Computed values

Sn2GeSi3N8 (Pm, #6), -1% biaxial strain parallel to (001) by DFT (PBEsol) -> maximum distance from Ge to its first-shell neighbors 1.840 Å, relative change in the (001) interplanar spacing 0.768 %
LaLuAl2O6 (P-3m1) by DFT (PBE) -> volume 13 Å³ per atom